Simulation summary

Task: estimate the PBEsol result for a (11-20)-oriented TiTaC2 surface in R-3m, no. 166 (thickness t = 4.6 Å).
Answer: surface formation energy 3.95 J m⁻²

Q: What does LDA give for CdSiCl6 in R3, no. 146 (remark: doubtful)?
A: The mh* (harmonic average over directions) is 2.753 m_0.

Q: What does PET-OMat-S (machine-learned potential) give for a Ta atom occupying a Zr lattice site in ordered Zr0.5Ti0.5Si2 in F222, no. 22 (site fraction 1/6)?
A: The substitution energy E_sub is 0.01 eV.

Task: estimate the PBEsol result for zirconium(III) nitride in P6_3/mmc, no. 194.
Answer: formation energy -1.60 eV/atom
In experiments on ZrN (Fm-3m), the formation enthalpy is -87 kcal/mol (298 K).

Q: What does LDA give for a slab cut parallel to the (100) plane of Ga2Al2P3Cl3 (thickness ≈ 10 Å, indices referred to the ordered cell, Sb substituted for the outermost P)?
A: The theoretical direct band gap is 1.373 eV.

Task: estimate the r²SCAN result for the (110) surface of Rb2SiF6 in Fm-3m (9.1 Å film).
Answer: E_vac − E_CBM 0.89 eV

Q: What does SevenNet-l3i5 (machine-learned potential) give for a N atom occupying an O lattice site (site 4 of 8) in HfZrTi2O8 in Pmm2, no. 25 (site fraction 1/16)?
A: The substitution energy E_sub is 5.40 eV.

Task: estimate the PBE+D3(BJ) result for Pb substituting for In in beta-InSe in P63/mmc (1 in 16).
Answer: cell length a 4.055 Å, lattice constant c 16.86 Å, mean dopant-site bond length (CN = 4) 2.864 Å and ΔV/V (per-atom volumes) 1.136 %